Computed values

CaFCl [P4/nmm] by DFT (LDA) -> CBM effective mass 0.59 mₑ
Ca₂TiVO₆ [#123] by DFT (LDA) -> calculated E_g 0.00 eV
Co2GeSi [P21], -1.5% uniaxial strain along [001], other dimensions held by PET-OMat-S (machine-learned potential) -> energy difference ΔE with respect to the unstrained lattice 2.464 meV per atom, σ_uniaxial (tensile > 0) -4.641 GPa
Y₂HfTiO₇ [#8], at 5 GPa by DFT-PBE (remark: doubtful) -> hole effective mass (harmonic mean over directions) 3.224 mₑ
GeSiO₄ [#150], -1% biaxial strain in the (0001) plane by DFT-PBEsol -> mean atomic volume 16.5 A^3/atom
InNbO₂S₂ [#4], -0.8% biaxial strain in the (001) plane by DFT-PBEsol -> energy difference ΔE with respect to the unstrained lattice 1.209 meV per atom, half-trace of the in-plane stress tensor (compression negative) -1.321 GPa
TiNbO₄ [#4] by SevenNet-0 (machine-learned potential) -> mean atomic volume 12.1 A^3/atom
CuAsPCl [#156] by PBE+D3(BJ) -> lowest Γ-point phonon frequency excluding acoustic modes (imaginary reported as negative) 49.95 cm⁻¹